First-principles data

Q: What does r²SCAN+rVV10//rev-vdW-DF2 give for the reaction Mo((CH3)3CN)2Cl2* → Mo((CH3)3CN)2Cl* + Cl* on Mo(110) precovered with 5.7 CH3 per nm² (1.75 nm² cell) (remark: the same calculation in rev-vdW-DF2 missed its lab check on clean surfaces' barriers; a ligand has nearly left the adsorbed molecule; the saddle has no imaginary mode on a rigid slab)?
A: The activation energy from the adsorbed reactant is 0.24 eV.

Task: estimate the DD-PBE0 on HSE06 geometries result for a tantalum-for-zirconium substitution next to an interstitial hydrogen atom in monoclinic zirconium(IV) oxide (charge +1, spin 1/2, about C1 symmetry, nucleus: Zr with 7 O at 2.05 to 2.26 Å, 3.54 Å from the atom with the most spin) (remark: not checked against measurements; this charge is never the stable one).
Answer: quadrupole interaction constant eQV_zz/h for zirconium-91 -22.0 MHz

Q: What does r2SCAN give for antipolar orthorhombic (Pbca) HfO2 with Sr on 6.25% of the cation sites and compensating vacancies on 3.12% of the O sites (clamped to the polar phase's (001) plane at 0% biaxial strain, in its own lowest orientation, one quasi-random Hf30Sr2O62 cell) (remark: not checked against measurements)?
A: The shortest pseudocubic lattice parameter is 5.036 Å, the intermediate axis length of the pseudocubic unit cell is 5.127 Å and the pseudocubic long-axis length is 5.274 Å.

Q: What does RPBE//rev-vdW-DF2 give for the reaction Ru(CH2CHCHCH2)(PhEt)* → Ru(cyclo[C(CH2CH2)CHCHCHCHCH])(CH2CHCHCH2)* + H* on Ru(10-15) precovered with 5.9 NH per nm² (1.69 nm² cell, PhEt: ethylbenzene) (remark: the layer rearranges into a higher form than its reference, and a lower one may exist; the barrier may be far too high, as the path may not begin at the reactant's lowest pose; the search may have missed a lower arrangement of the layer; the reactant is unbound in this method, so this means little)?
A: The activation energy from the adsorbed reactant is 1.59 eV.

Task: estimate the LAK on r²SCAN geometries result for an O atom (bonded to 2 Ga and 1 Zn at 1.83 to 2.02 Å) in gallium zinc oxide (amorphous, 1 Ga per 5 Zn) (defect-free, quenched sample 4) (remark: such values missed their lab check; a learned potential made the glass; the sign means little, as η is near 1).
Answer: ¹⁷O quadrupolar coupling constant C_Q -4.48 MHz

Task: estimate the r²SCAN-D4//ωB97X-D3(BJ) result for the gas-phase dissociative ionization e⁻ + ScH(NMe2)2 → ScH(NMe2)⁺ + NMe2 + 2 e⁻ (remark: not checked against measurements).
Answer: thermodynamic threshold (T = 0 K) 9.44 eV

Task: estimate the BEEF-vdW on rescaled rev-vdW-DF2 geometries result for outward hopping of atomic fluorine at Si-terminated tetragonal MoSi₂(112) (the most weakly bound atom of an adsorbed layer of 4.8 F atoms/nm² (4 per cell), with the others left on the surface, from its most stable site up to 2.15 Å deep to that on the surface) (remark: not checked against measurements; a host atom moved far off its site; the highest saddle may be that of a move along the surface; the saddle leads to a state with a displaced host atom).
Answer: Ea (overall, without ZPE) 1.03 eV

Task: estimate the HSE06 on r²SCAN+rVV10 geometries result for a free-standing (011) slab of polar orthorhombic (Pca21) HfO₂ with 8 cation layers (polar axis c, with 1 × (O replaced by N on the positive face and H⁺ added on the negative face) per 37 Å² cell) (remark: not checked against measurements; the bare film is only metastable; sensitive to the arrangement of H).
Answer: IP − IP_bare (each from the bulk valence band edge and averaged over both faces) -0.05 eV

Task: estimate the BEEF-vdW on rescaled rev-vdW-DF2 geometries result for oxygen ingress at the Co/Si-terminated (110) face of CoSi₂ (the most weakly bound atom of an adsorbed layer of 4.9 O atoms/nm² (4 per cell), with the others left on the surface, from its most stable site up to 2.15 Å deep to that 2.15 to 4.3 Å deep) (remark: not checked against measurements; a whole plane shifted sideways, so it may depend on the slab's size; not the effective barrier, as the route passes a lower minimum that would trap the atom).
Answer: energy of the saddle point relative to the starting site, without zero-point energy 0.66 eV

Task: estimate the binary-encounter-Bethe (BEB) theory on G0W0 levels//ωB97X-D3(BJ) result for gaseous SiCl3(OMe) (name: trichloro(methoxy)silane) (remark: this method missed its lab check).
Answer: maximum total EI cross section 16.8 Å²

Q: What does B2GP-PLYP-D3(BJ)//ωB97X-D3(BJ) give for the gas-phase ion-pair formation e⁻ + Mn(OH)(Me-amd) → Mn(OH)⁺ + Me-amd⁻ + e⁻ (Me-amd: N,N'-dimethylacetamidinato) (remark: not checked against measurements)?
A: The thermodynamic threshold (T = 0 K) is 9.65 eV.

Q: What does PBEsol on r²SCAN geometries give for a zirconium-for-hafnium substitution in hafnium diboride (P6/mmm) (remark: not checked against measurements; may not be converged with the cell's size)?
A: The Zr impurity formation energy, referenced to bulk Zr and bulk Hf is 0.00 eV.

Q: What does r2SCAN give for a carbon-for-oxygen substitution next to a tungsten-for-hafnium substitution in ordered Hf₀.₅Zr₀.₅O₂ (Pc) (polar orthorhombic phase, Hf and Zr in alternate (001) planes, charge -2, at a 4-fold site of O, C1 symmetry, local vibrational mode: the only one, mainly a stretch of W-C)?
A: The fraction of the mode's kinetic energy localized on the defect's C atom is 0.90 and the fraction of the mode's kinetic energy on a W atom 1.87 Å from the defect's C atom is 0.03.

Q: What does HSE06 give for C on As's site next to C on As's site in CuAu-I ordered InGaAs2 (P-4m2) (an ordered alloy, in its lowest form at each charge) (remark: the pair may not be bound; not checked against measurements)?
A: The (+2/-2) charge transition level above the VBM at -1.5% hydrostatic volume change is 0.396 eV, the thermodynamic transition level ε(+2/-2) relative to the valence band maximum under -2% biaxial strain in the (001) plane is 0.292 eV, the ε(+2/-2) − E_VBM for the lowest-energy orientation under uniaxial stress along tetragonal [100] at -1% strain is 0.394 eV and the ε(+2/-2) − E_VBM for the lowest-energy orientation under uniaxial stress along tetragonal [100] at +1% strain is 0.490 eV.

Q: What does r²SCAN+rVV10 give for the band of the Ge-H stretch of GeH bonded to Ge and two Si (one mode per cell) at the reacting site before the step O-H* + MoO2Cl2 → O-MoO2Cl* + HCl on Si₀.₅Ge₀.₅(100) surface with OH on the dimer Si and H on the dimer Ge, in a zigzag pattern along each row (1.2 nm² cell) (remark: not checked against measurements; one random arrangement of the alloy)?
A: The infrared intensity per cell for polarization perpendicular to the surface is 26 km/mol.

Q: What does r²SCAN+rVV10 on rev-vdW-DF2 geometries give for an ordered monolayer of the thiol C11H24S (R-SH → RS* + H*, R = undecyl, H* on a surface anion) on bare (101̄0)-oriented AlN surface (remark: this kind of calculation missed its lab check)?
A: The grafting density giving the lowest per-molecule energy (of 2.59, 3.24 and 4.32) is 2.59 molecules/nm².

Task: estimate the DD-PBE0 on HSE06 geometries result for an iron-for-yttrium substitution in cubic yttrium sesquioxide (charge -1, spin 2, on the Y site with 6 O at a mean 2.28 Å, about Ci symmetry, nucleus: Fe with 6 O at 2.22 to 2.31 Å, part of the defect and with the most spin) (remark: transition-metal guests' couplings missed their lab check; the orbital term is left out, and may be large).
Answer: isotropic ⁵⁷Fe hyperfine coupling constant A_iso -22.9 MHz and anisotropic ⁵⁷Fe hyperfine coupling constant b (A∥ = a + 2b) -5.42 MHz

Task: estimate the HSE06 result for an iridium-for-tin substitution in rutile tin(IV) oxide (charge +1, spin 1, about D2h symmetry, nucleus: Sn with 6 O at 2.05 to 2.09 Å, 3.21 Å from the atom with the most spin, mean of 2 alike).
Answer: net unpaired spin inside the atomic Voronoi polyhedron -0.003 electrons, Ns↑ − Ns↓ in the atom's PAW sphere -0.003 electrons, integrated p spin density inside the atomic PAW sphere -0.002 electrons and d-orbital spin population in the atom's PAW sphere -0.001 electrons

Task: estimate the r²SCAN+rVV10 result for an adsorbed manganese cluster of 6 atoms on clean InP(110) (unreacted with the surface) (remark: this method missed its lab check; a larger cell may hold a lower, longer shape; rests on an intact structure that is metastable against reacting with the surface; the flat form isn't level).
Answer: heaped or upright minus flat-lying energy difference 0.33 eV

Task: estimate the r²SCAN molecular dynamics result for a struck O lattice atom in disilicon dinitride oxide (sinoite structure, axes c < b < a, bonded to 2 Si, 200-atom cell at 0 K, kicked about 3° off [010], 74° from pointing at a bonded neighbour, on a line that passes 1.6 Å from the Si atom 0.4 Å ahead) (remark: this method missed its lab check in oxides).
Answer: Ed (any lasting lattice damage) 18.0 eV and threshold displacement energy for Frenkel pair formation (not necessarily involving the struck atom) 18.0 eV

Q: What does HSE06 give for the Si_C substitutional defect near the SiO₂-on-4H-SiC polar-face interfaces (model 3) (3.0 Å into the 4H-SiC from interface 2, the C face, (000-1), of 4H-SiC against SiO2, at a site bonded to 4 Si) (remark: one site in one model; this method missed its lab check)?
A: The E(+1/0) − EV in terms of the 4H-SiC valence band edge is 0.39 eV, the EC − ε(+1/0) of 4H-SiC is 2.74 eV, the (+1/0) charge transition level above the a-SiO₂ VBM is 3.07 eV and the CTL (+1/0) depth below the a-SiO₂ CBM is 4.40 eV.

Q: What does harmonic transition-state theory on RPBE//rev-vdW-DF2 give for the reaction Ir(MeCp)(chd)* → Ir(cyclo[CH2CHCHCHCHCH])(MeCp)* + H* on Ir(111) precovered with 5.6 CO per nm² (1.61 nm² cell, chd: 1,3-cyclohexadiene) (remark: any barrier to entering the layer is left out; may be too fast, as any rise to the separated fragments isn't counted)?
A: The decadic logarithm of the reactive sticking coefficient at 300 °C in the absence of blocking by the layer is -11.5.

Task: estimate the r²SCAN+rVV10 result for a 4-layer stack of GaSe in AbbA BaaB AbbA BaaB stacking (sites lettered from the bottom, anions in capitals) (remark: not checked against measurements).
Answer: atom-averaged electrostatic potential of layer 2 minus that of layer 1 (counting from the bottom) 7.6 mV, 2D electron density gained by layer 2 from layer 1 beneath it -0.04 ×10¹² cm⁻², atom-averaged electrostatic potential of layer 3 minus that of layer 2 (counting from the bottom) 0.0 mV, 2D electron density gained by layer 3 from layer 2 beneath it 0.00 ×10¹² cm⁻², atom-averaged electrostatic potential of layer 4 minus that of layer 3 (counting from the bottom) -7.6 mV and 2D electron density gained by layer 4 from layer 3 beneath it 0.04 ×10¹² cm⁻²

Task: estimate the LC-ωPBE-D3(BJ)/SMD//B3LYP-D4 result for the cleavage of the Si–O bond in the cluster model Si(NH₂)₂(OH)–OSiH₃ of silicon oxynitride by HF₂⁻ and NH₄⁺ in water (3 further explicit waters, etchant at 1 mol/L, its parts already together, associative path) (remark: this method missed its lab check; probably overstates the barrier, as another protonated group would leave first).
Answer: effective activation Gibbs energy at 25 °C (maximum rise above the lowest preceding minimum, reactants included) 92.6 kJ mol⁻¹ and log10(k_Eyring/s⁻¹) per bond at 25 °C with 1 mol/L pre-associated etchant -3.4

Task: estimate the harmonic transition-state theory on rev-vdW-DF2 result for the reaction TiF4* → TiF3* + F* on Si-terminated C54-TiSi2(111) precovered with 5.9 I per nm² (1.36 nm² cell) (remark: this method missed its lab check on clean surfaces' barriers; the layer has a lower arrangement that the search missed; the surface itself rearranges; a lower path, on which other bonds change too, may exist; DFT didn't follow the whole path; may be too fast, as any rise to the separated fragments isn't counted).
Answer: log10 of the forward rate constant in s⁻¹ at 200 °C -9.1, log10 of the forward rate constant in s⁻¹ at 300 °C -5.7, log10 of the forward rate constant in s⁻¹ at 400 °C -3.3 and decadic logarithm of the reactive sticking coefficient at 300 °C in the absence of blocking by the layer -18.6

Task: estimate the r²SCAN+rVV10 result for C/O co-substituted wurtzite-type Al₀.₆₇Sc₀.₃₃N with anion fractions x_C = 2.08% and x_O = 2.08% (stress-free, one quasi-random Al32Sc16CN46O cell, uniform polarization reversal through the layered hexagonal structure) (remark: not checked against measurements).
Answer: polarization switching barrier 82.9 meV per formula unit, relative energy of the reversed state (initial state = 0, dopants not redistributed) 9.8 meV per formula unit and Ps = ΔP/2 along the c axis 107.1 μC cm⁻²

Task: estimate the rev-vdW-DF2 on r²SCAN+rVV10 geometries result for the reaction Ta-O + H2S → Ta-SH + H-O of one molecule with one Ta-O bond in non-crystalline Ta₂O₅ (at one 1.84 Å bond picked for a low transition state, with the attacked Ta bonded to 6 O, and the leaving O to 2 Ta at an angle of 141° to the bond) (remark: not checked against measurements; a learned potential made the glass; other bonds change too; the search is unsure in glasses with a metal).
Answer: energy of the unreacted molecule adjacent to the bond vs. the isolated molecule and guest-free glass 0.11 eV

Task: estimate the HSE06-D3(BJ)//r²SCAN+rVV10 result for the reaction O-SiH2(NHtBu)* + HCOOH → O-SiH2(O2CH)* + tBuNH2 (co-reactant's ligand exchange; following O-H* + SiH2(NHtBu)2 → O-SiH2(NHtBu)* + tBuNH2; the grafted Si is bonded to one O of the surface) on α-cristobalite SiO2(101) with 4.9 single silanols per nm² (1.63 nm² cell).
Answer: calculated thin-slab band gap including surface states before the reaction 6.12 eV, highest occupied orbital energy E_HOMO of the unreacted slab (vacuum level at zero) -7.12 eV, E_LUMO of the slab vs. vacuum (before the step) -1.00 eV, calculated thin-slab Eg including surface states after reaction and desorption of any gaseous byproduct 7.28 eV, position of the slab's highest filled level on the vacuum scale following the reaction and release of any volatile product -8.49 eV and vacuum-referenced LUMO level of the slab after the step and desorption of any gaseous product -1.21 eV

Task: estimate the HISS result for V_O + F near the interface of m-HfO₂(001) on amorphous SiO₂ (6.2 Å into the amorphous SiO2 from interface 1) (remark: one site in one model; a metastable level in HSE06; the same calculation in HSE06 missed its lab check).
Answer: (+1/0) charge transition level above the VBM of monoclinic HfO₂ 5.26 eV and (0/-1) charge transition level above the VBM of monoclinic HfO₂ 5.05 eV

Task: estimate the r2SCAN result for In at the Σ19 (331)[1-10] symmetric tilt grain boundary in fcc Cu (substituting on the most open Cu site, one solute atom per 1.11 nm²) (remark: this method missed its lab check).
Answer: E_seg relative to a substitutional site in bulk Cu (negative if bound) -0.42 eV

Task: estimate the r2SCAN result for O_i near the amorphous SiO₂/amorphous InGaZnO₄ interface, model 2 (5.2 Å into the amorphous InGaZnO4 from interface 2, bonded to 1 O at charge +2, bonded to 1 Si + 2 Zn at charge -2) (remark: one site in one model; one charge is only metastable; the glass itself may hold the carrier; its depth differs with its charge; the same calculation in HSE06 missed its lab check).
Answer: (+2/+1) charge transition level above the a-InGaZnO₄ VBM -0.13 eV

Q: What does HSE06 ΔSCF on r²SCAN geometries give for an O atom (neighbours In at 2.04 Å (which has 4 O), In at 2.05 Å (6 O), In at 2.10 Å (5 O)) in amorphous 3:1:1 indium-gallium-zinc oxide (defect-free, quenched sample 6) (remark: not checked against measurements; a learned potential made the glass)?
A: The O 1s XPS binding energy shift vs. the mean over O atoms in the defect-free film is 0.28 eV.